Computed values

cluster of 5 Sn atoms on Rh(111) (most stable cluster geometry obtained, surface reaction not included) was studied in r2SCAN+rVV10 (remark: this method missed its lab check; the program warned about an electronic state; the slab's magnetism may be an artefact), where its energy gain per atom on clustering of isolated adatoms (positive if clustering is favourable) equals 0.09 eV, its ΔE for detaching one adatom to infinite separation on the surface equals 0.10 eV, its energy released per atom on forming the adsorbed cluster from free gas-phase atoms (positive if exothermic) equals 5.01 eV and its reaction energy for dissociation into adsorbed fragments of 3 and 2 atoms equals 0.11 eV.
Within r2SCAN+rVV10, a cluster of 4 Ir atoms on Si(111) with each top Si atom bonded to one CH3 (most stable cluster geometry obtained, surface reaction not included) (remark: this method missed its lab check; may include a change of the surface itself; an atom lies within the surface; includes the cost of raising sunken adatoms to the surface; rests on an intact structure that is metastable against reacting with the surface) is found to have an energy gain per atom on clustering of isolated adatoms (positive if clustering is favourable) of -2.01 eV and a ΔE for detaching one adatom to infinite separation on the surface of -0.63 eV.
Within DFT (PBEsol), In_4 on NH-terminated TiN(111), NH filling every site of the next N layer (most stable cluster geometry obtained, surface reaction not included) (remark: the same calculation in r2SCAN+rVV10 missed its lab check; an idealized termination) is found to have an energy gain per atom on clustering of isolated adatoms (positive if clustering is favourable) of -0.21 eV, a ΔE for detaching one adatom to infinite separation on the surface of -0.26 eV, an energy released per atom on forming the adsorbed cluster from free gas-phase atoms (positive if exothermic) of 1.89 eV and a reaction energy for dissociation into adsorbed fragments of 2 and 2 atoms of -0.40 eV.
a supported Mn_2 cluster on a single layer of MoSe2 (most stable cluster geometry obtained, surface reaction not included) was studied in HSE06+D3(BJ)//r2SCAN+rVV10 (remark: the same calculation in r2SCAN+rVV10 missed its lab check; rests on an intact structure that is metastable against reacting with the surface), where its energy gain per atom on clustering of isolated adatoms (positive if clustering is favourable) equals 0.25 eV, its ΔE for detaching one adatom to infinite separation on the surface equals 0.49 eV and its energy released per atom on forming the adsorbed cluster from free gas-phase atoms (positive if exothermic) equals 1.04 eV.
Within r2SCAN+rVV10, Fe_5 on monolayer h-BN (most stable cluster geometry obtained, surface reaction not included) (remark: this method missed its lab check) is found to have an energy gain per atom on clustering of isolated adatoms (positive if clustering is favourable) of 1.98 eV, a ΔE for detaching one adatom to infinite separation on the surface of 3.02 eV, an energy per metal atom referenced to the bulk phase of the metal of 2.51 eV, an energy released per atom on forming the adsorbed cluster from free gas-phase atoms (positive if exothermic) of 2.37 eV and a reaction energy for dissociation into adsorbed fragments of 3 and 2 atoms of 4.23 eV.
a 2-atom Pt cluster on monolayer 1T-PtSe2 (lowest form found, unreacted with the surface) was studied in r2SCAN+rVV10 (remark: this method missed its lab check; rests on an intact structure that is metastable against reacting with the surface), where its energy gain per atom on clustering of isolated adatoms (positive if clustering is favourable) equals 0.37 eV, its ΔE for detaching one adatom to infinite separation on the surface equals 0.73 eV, its energy per metal atom referenced to the bulk phase of the metal equals 2.62 eV and its energy released per atom on forming the adsorbed cluster from free gas-phase atoms (positive if exothermic) equals 3.49 eV.
cluster of 5 Mg atoms on Ir(111) (most stable cluster geometry obtained, surface reaction not included) was studied in RPBE (remark: the same calculation in r2SCAN+rVV10 missed its lab check), where its energy gain per atom on clustering of isolated adatoms (positive if clustering is favourable) equals -0.08 eV, its ΔE for detaching one adatom to infinite separation on the surface equals -0.09 eV, its energy per metal atom referenced to the bulk phase of the metal equals -0.77 eV, its energy released per atom on forming the adsorbed cluster from free gas-phase atoms (positive if exothermic) equals 2.11 eV and its reaction energy for dissociation into adsorbed fragments of 3 and 2 atoms equals -0.15 eV.
Within r2SCAN+rVV10, an adsorbed silver cluster of 3 atoms on clean RuAl(110) (most stable cluster geometry obtained, surface reaction not included) (remark: this method missed its lab check; the program warned about an electronic state; the slab's magnetism may be an artefact) is found to have an energy gain per atom on clustering of isolated adatoms (positive if clustering is favourable) of 0.20 eV, a ΔE for detaching one adatom to infinite separation on the surface of 0.32 eV, an energy per metal atom referenced to the bulk phase of the metal of 0.19 eV and an energy released per atom on forming the adsorbed cluster from free gas-phase atoms (positive if exothermic) of 2.98 eV.
a 5-atom Au nanocluster on the (101) face of α-cristobalite SiO2 carrying 2.4 Me3SiO groups/nm² and 2.4 OH groups/nm² (most stable cluster geometry obtained, surface reaction not included) was studied in rev-vdW-DF2 (remark: the same calculation in r2SCAN+rVV10 missed its lab check; may include a change of the surface itself; an atom lies within the surface; a cluster changed between flat and heaped in this method; the flat form isn't level), where its energy gain per atom on clustering of isolated adatoms (positive if clustering is favourable) equals 1.47 eV, its ΔE for detaching one adatom to infinite separation on the surface equals 1.35 eV, its energy per metal atom referenced to the bulk phase of the metal equals 1.44 eV, its energy released per atom on forming the adsorbed cluster from free gas-phase atoms (positive if exothermic) equals 1.93 eV and its reaction energy for dissociation into adsorbed fragments of 3 and 2 atoms equals 1.08 eV.
Co5 cluster adsorbed on clean alpha-MoO3(010) (most stable cluster geometry obtained, surface reaction not included) was studied in rev-vdW-DF2 (remark: the same calculation in r2SCAN+rVV10 missed its lab check; an atom lies within the surface; includes the cost of raising sunken adatoms to the surface; the flat form isn't level), where its energy gain per atom on clustering of isolated adatoms (positive if clustering is favourable) equals -0.44 eV.
Within HSE06+D3(BJ)//r2SCAN+rVV10, a 6-atom Sn cluster on β-Si3N4(10-10) with 4.5 NH2 and 4.5 NH per nm² (lowest form found, unreacted with the surface) (remark: the same calculation in r2SCAN+rVV10 missed its lab check; may include a change of the surface itself) is found to have an energy gain per atom on clustering of isolated adatoms (positive if clustering is favourable) of 1.38 eV.
a supported Sn_4 cluster on a single layer of MoTe2 (most stable cluster geometry obtained, surface reaction not included) was studied in rev-vdW-DF2 (remark: the same calculation in r2SCAN+rVV10 missed its lab check), where its energy gain per atom on clustering of isolated adatoms (positive if clustering is favourable) equals 1.36 eV, its ΔE for detaching one adatom to infinite separation on the surface equals 1.92 eV and its reaction energy for dissociation into adsorbed fragments of 2 and 2 atoms equals 2.00 eV.
the Re_5 cluster on a 1T-HfS2 monolayer (most stable cluster geometry obtained, surface reaction not included) was studied in r2SCAN+rVV10 (remark: this method missed its lab check; a much lower form may have been missed; a larger cell may hold a lower, longer shape; rests on an intact structure that is metastable against reacting with the surface; the flat form isn't level), where its energy gain per atom on clustering of isolated adatoms (positive if clustering is favourable) equals 0.89 eV, its ΔE for detaching one adatom to infinite separation on the surface equals 1.53 eV, its energy per metal atom referenced to the bulk phase of the metal equals 3.22 eV and its energy released per atom on forming the adsorbed cluster from free gas-phase atoms (positive if exothermic) equals 4.74 eV.
the Nb_n cluster (n = 6) on a clean wurtzite ZnO(10-10) slab (most stable cluster geometry obtained, surface reaction not included) was studied in rev-vdW-DF2 (remark: the same calculation in r2SCAN+rVV10 missed its lab check; a larger cell may hold a lower, longer shape; rests on an intact structure that is metastable against reacting with the surface), where its energy gain per atom on clustering of isolated adatoms (positive if clustering is favourable) equals 1.71 eV, its ΔE for detaching one adatom to infinite separation on the surface equals 2.49 eV, its energy per metal atom referenced to the bulk phase of the metal equals 1.62 eV and its reaction energy for dissociation into adsorbed fragments of 3 and 3 atoms equals 1.78 eV.
Within DFT (PBEsol), a cluster of 6 Mn atoms on the clean W termination of WC(0001) (most stable cluster geometry obtained, surface reaction not included) (remark: the same calculation in r2SCAN+rVV10 missed its lab check; a larger cell may hold a lower, longer shape) is found to have an energy gain per atom on clustering of isolated adatoms (positive if clustering is favourable) of 0.47 eV, a ΔE for detaching one adatom to infinite separation on the surface of 0.78 eV, an energy released per atom on forming the adsorbed cluster from free gas-phase atoms (positive if exothermic) of 3.96 eV, a reaction energy for dissociation into adsorbed fragments of 4 and 2 atoms of 1.26 eV and a reaction energy for dissociation into adsorbed fragments of 3 and 3 atoms of 0.79 eV.
Within rev-vdW-DF2, a cluster of 2 W atoms on adsorbate-free Ge(100) in the p(2×2) buckled-dimer reconstruction (minimum-energy geometry found, adsorbate–surface reaction allowed) (remark: the same calculation in r2SCAN+rVV10 missed its lab check; may include a change of the surface itself; an atom lies within the surface; the lowest form lies wholly beneath the top layer; it reacts with the surface, and a lower structure may well be missing) is found to have an energy gain per atom on clustering of isolated adatoms (positive if clustering is favourable) of -0.08 eV and an energy per metal atom referenced to the bulk phase of the metal of 1.79 eV.
cluster of 6 Nb atoms on Pt(111) (most stable cluster geometry obtained, surface reaction not included) was studied in r2SCAN+rVV10 (remark: this method missed its lab check; the program warned about an electronic state), where its energy gain per atom on clustering of isolated adatoms (positive if clustering is favourable) equals -0.48 eV, its ΔE for detaching one adatom to infinite separation on the surface equals -0.59 eV, its energy per metal atom referenced to the bulk phase of the metal equals 0.24 eV, its energy released per atom on forming the adsorbed cluster from free gas-phase atoms (positive if exothermic) equals 6.52 eV, its reaction energy for dissociation into adsorbed fragments of 4 and 2 atoms equals -0.06 eV and its reaction energy for dissociation into adsorbed fragments of 3 and 3 atoms equals 0.01 eV.
a 2-atom Ni cluster on hydroxylated monoclinic HfO2(-111), with 2.3 terminal OH and 2.3 bridging OH per nm² (most stable cluster geometry obtained, surface reaction not included) was studied in r2SCAN+rVV10 (remark: this method missed its lab check), where its energy gain per atom on clustering of isolated adatoms (positive if clustering is favourable) equals 0.05 eV, its ΔE for detaching one adatom to infinite separation on the surface equals 0.09 eV, its energy per metal atom referenced to the bulk phase of the metal equals 2.05 eV and its energy released per atom on forming the adsorbed cluster from free gas-phase atoms (positive if exothermic) equals 2.80 eV.
Within r2SCAN+rVV10, a supported Sb_2 cluster on the θ-TaN(0001) surface with a complete NH layer in the next N positions (most stable cluster geometry obtained, surface reaction not included) (remark: this method missed its lab check; the program warned about an electronic state; the slab's magnetism may be an artefact; an idealized termination) is found to have an energy gain per atom on clustering of isolated adatoms (positive if clustering is favourable) of 0.79 eV, a ΔE for detaching one adatom to infinite separation on the surface of 1.57 eV and an energy released per atom on forming the adsorbed cluster from free gas-phase atoms (positive if exothermic) of 1.69 eV.
Within DFT (PBEsol), a 6-atom Sb cluster on hydroxylated α-Al2O3(0001), with 15.3 bridging OH per nm² (lowest form found, unreacted with the surface) (remark: the same calculation in r2SCAN+rVV10 missed its lab check) is found to have an energy gain per atom on clustering of isolated adatoms (positive if clustering is favourable) of 2.04 eV, a ΔE for detaching one adatom to infinite separation on the surface of 2.61 eV, an energy released per atom on forming the adsorbed cluster from free gas-phase atoms (positive if exothermic) of 2.64 eV, a reaction energy for dissociation into adsorbed fragments of 4 and 2 atoms of 1.13 eV and a reaction energy for dissociation into adsorbed fragments of 3 and 3 atoms of 2.10 eV.
the Nb_2 cluster on a 1T-SnS2 monolayer (minimum-energy geometry found, adsorbate–surface reaction allowed) was studied in rev-vdW-DF2 (remark: the same calculation in r2SCAN+rVV10 missed its lab check; it reacts with the surface, and a lower structure may well be missing), where its energy gain per atom on clustering of isolated adatoms (positive if clustering is favourable) equals 0.70 eV and its energy per metal atom referenced to the bulk phase of the metal equals -0.08 eV.
Within DFT (PBEsol), an adsorbed zinc cluster of 4 atoms on clean RuO2(110) (most stable cluster geometry obtained, surface reaction not included) (remark: the same calculation in r2SCAN+rVV10 missed its lab check; the slab's magnetism may be an artefact) is found to have an energy gain per atom on clustering of isolated adatoms (positive if clustering is favourable) of 0.48 eV, a ΔE for detaching one adatom to infinite separation on the surface of 0.53 eV, an energy per metal atom referenced to the bulk phase of the metal of -0.09 eV, an energy released per atom on forming the adsorbed cluster from free gas-phase atoms (positive if exothermic) of 1.68 eV and a reaction energy for dissociation into adsorbed fragments of 2 and 2 atoms of -0.44 eV.
Zn_5 supported on bare W2N(001) with the tetragonal β-Mo2N structure (most stable cluster geometry obtained, surface reaction not included) was studied in DFT (PBEsol) (remark: the same calculation in r2SCAN+rVV10 missed its lab check; the surface is metastable, as it has a lower form), where its energy gain per atom on clustering of isolated adatoms (positive if clustering is favourable) equals 0.08 eV, its ΔE for detaching one adatom to infinite separation on the surface equals 0.32 eV, its energy per metal atom referenced to the bulk phase of the metal equals -0.51 eV, its energy released per atom on forming the adsorbed cluster from free gas-phase atoms (positive if exothermic) equals 2.09 eV and its reaction energy for dissociation into adsorbed fragments of 3 and 2 atoms equals 1.22 eV.